| crystal | case | functional | remark | result |
|---|---|---|---|---|
| fluorine-passivated Si(100)-2×1 surface with one fluorine atom on each dimer atom | etch step (*Ge)2(*GeF)SiF + HF(g) → (*Ge)(*GeF)SiF2 + *GeH (HF breaking the Si-Ge back bond; Ge in place of three of the site's Si neighbours), computational cell spanning 1.18 nm² in the surface plane | r²SCAN+rVV10 | this method missed its lab check on barriers | E$_a$ (from the adsorbed state) 1.44 eV; ΔE‡ measured from the separated reactants 1.03 eV; reverse activation barrier 1.75 eV |
| α-cristobalite SiO$_2$(101) with 4.9 Q3 silanols (single Si-OH) per nm² | reaction O-AlMe2* + N2H4 → O-AlMe(NHNH2)* + CH4 (co-reactant's ligand exchange; following O-H* + AlMe3 → O-AlMe2* + CH4; the grafted Al is bonded to one O and one OH of the surface), cell cross-section 1.63 nm² parallel to the surface | RPBE//r²SCAN+rVV10 | r2SCAN+rVV10 missed its lab check on barriers | E$_a$ from the adsorbed state 1.08 eV; apparent barrier referenced to separated reactants 0.30 eV; reverse activation barrier measured from the adsorbed final state 0.57 eV |